| Crystal | Space group | Case | Functional | Formation energy [eV per atom] |
|---|---|---|---|---|
| trigonal MoTiMgO6 | P312 | - | r2SCAN | -2.67 |
| half-Heusler IrTaGe | - | - | BEEF-vdW | -0.53 |
| NaBa2La2Zn12 | I4/mmm | - | r2SCAN | -0.29 |
| hexagonal Ti3C | P-6m2 | no spin | r2SCAN | -0.51 |
| cubic GaY4Se8 | F-43m | - | r2SCAN+rVV10 | -1.66 |
| monoclinic MgLa2SiN4 | P21/m | - | r2SCAN+rVV10 | -1.52 |
| cubic TmSb | Fm-3m | - | r2SCAN+rVV10 | -1.33 |
| trigonal Ge3Se5 | P-3m1 | - | PBEsol | -0.20 |
| tetragonal Ga2Ni12MnSb | I4/mmm | - | r2SCAN | -0.20 |
| Sr5Bi2O2 | Pbam | - | r2SCAN | -1.96 |
| orthorhombic HfTeS | Pnma | - | r2SCAN | -1.17 |
| Hf4Al3Ge5 | Pmm2 | - | r2SCAN | -0.50 |
| cubic Re2MoTi | Fm-3m | - | r2SCAN | -0.34 |
| rhombohedral Zr2ScRbO2N2 | R3m | - | r2SCAN | -2.40 |
| orthorhombic VO4BFH | P212121 | - | r2SCAN+U+rVV10 | -2.21 |
| monoclinic YAsO4 | P21/c | - | r2SCAN | -2.56 |
| monoclinic Ta3Bi2Cs3O12 | C2/m | - | r2SCAN+rVV10 | -2.45 |
| cubic Mg4ON2 | Fd-3m | - | r2SCAN+rVV10 | -1.44 |
| tetragonal InRe2Hf3 | P4/mmm | - | r2SCAN | -0.40 |
| La5RhTe4 | P-42m | - | r2SCAN+rVV10 | -1.59 |
| monoclinic LaBa24O25 | C2 | - | r2SCAN | -2.71 |
| monoclinic Pt5Ni7 | P2 | - | r2SCAN | -0.10 |
| monoclinic Ti2Al18Ga4NiMg2Na2O41 | Cm | - | r2SCAN | -2.97 |
| rhombohedral Nb3FeLi4O12 | R3 | - | r2SCAN | -2.45 |
| orthorhombic SnMnO4 | Cmmm | - | r2SCAN+U | -1.85 |
| pyrochlore Ru2In2O7 | - | - | r2SCAN+rVV10 | -1.50 |
| trigonal BeNi2Si2 | P-3m1 | - | r2SCAN | -0.47 |
| tetragonal Pd3Ca2O5 | P42/nmc | - | r2SCAN | -1.65 |
| orthorhombic Be2Ni4Ta3Si2 | Immm | - | r2SCAN | -0.46 |
| ZrTc4Ge2 | P42/mnm | - | PBEsol | -0.37 |
| tetragonal Co2Ti2GeTe | I-42d | - | r2SCAN | -0.63 |
| hexagonal Mg32TeSe25S6 | P-6m2 | - | r2SCAN | -1.46 |